Simulation summary

Crystal & Space group & Functional & Remark & E$_{f}$ [eV per atom] \\
\hline
AgAlSiO$_{4}$ & I$\bar{4}$, tetragonal & r²SCAN & - & -2.55 \\
Ru4AlSn3 & Im-3m & rMS-RPBEl & doubtful: it includes the strain energy of another functional's geometry & -0.29 \\
MgSr$_{2}$Al$_{7}$ & P$\bar{4}$m2, tetragonal & r²SCAN+D3(BJ)-ATM & - & -0.24 \\
Zr$_{3}$SiC & Pm$\bar{3}$m, cubic & OFR2 & - & -0.51 \\
CsPbCO$_{3}$F & P$\bar{6}$m2, hexagonal & r²SCAN & - & -1.96 \\
Ra$_{2}$Fe$_{4}$AsP$_{3}$ & Amm2, orthorhombic & GGA-PBEsol & - & -0.76 \\
CaLa$_{2}$PtAl$_{3}$Ge$_{2}$ & Amm2, orthorhombic & r²SCAN & - & -0.87 \\
CdBr$_{3}$ & C2, monoclinic & GGA-PBEsol & - & -0.76 \\